Simulation summary

HSE06 hybrid DFT predicts that SnSiC in P-3m1 has a formation energy of 0.63 eV/atom.